Computed values

ReB3 (rhenium boride) [R-3m, #166], biaxially strained by +1.5% in the (0001) plane | PBEsol | calculated bandgap energy 0.0 eV
Hf2Pb2C (hafnium lead carbide) [R-3m, #166] | r²SCAN | min. optical phonon freq. at Γ (imag. as negative) 18.41 cm⁻¹